compound	symmetry	method	heat of formation [eV per atom]
Ge2V2Te5	P-3m1	rev-vdW-DF2	-0.10